Simulation summary

## AgS₂ [Cc, #9]
r²SCAN results
theoretical widest gap near the Fermi level: 1.820 eV
theoretical gap between filled and empty levels: 1.820 eV

## LaMnF₅ [C2/c, #15]
HSE06 results
remark: not the ground state
theoretical widest gap near the Fermi level: 4.995 eV
theoretical gap between filled and empty levels: 4.995 eV
largest spin moment on one atom: 4.423 μB

## Bi₃Sb₉Se₁₁ClTe₆ [Cm, #8]
HSE06+D3(BJ) results
theoretical widest gap near the Fermi level: 0.772 eV
theoretical gap between filled and empty levels: 0.000 eV

## MgSnGe2O6 [R3]
WC results
theoretical widest gap near the Fermi level: 2.832 eV
theoretical gap between filled and empty levels: 2.832 eV

## Mg₂Zn₄S₃Se₃ [Pm, #6]
HSE06 results
theoretical widest gap near the Fermi level: 2.946 eV
theoretical gap between filled and empty levels: 2.946 eV

## SrSnO₃ [C222₁, #20], N on the O site (site 1 of 4), 1 in 24
HSE06 results
remark: doubtful
theoretical widest gap near the Fermi level: 1.755 eV
experimental value: undoped SrSnO3 (Pnma): band gap = 4.0 eV (approximate value)

## ZnIn3AsTe4 [P1], Al substituting for Zn, 1 in 4
HSE06 results
remark: doubtful: the k-mesh, or the interpolation on it, may be too coarse
theoretical widest gap near the Fermi level: 1.307 eV

## Mg₂SiO₄ [P3̄m1, #164], Bi on the Si site, 1 in 6
HSE06 results
theoretical widest gap near the Fermi level: 2.932 eV
theoretical gap between filled and empty levels: 1.606 eV
net spin moment of the cell: 1 μB
largest spin moment on one atom: 0.294 μB
experimental value: undoped Mg2SiO4 (forsterite, Pnma): band gap = 8.8 eV (298 K, approximate value)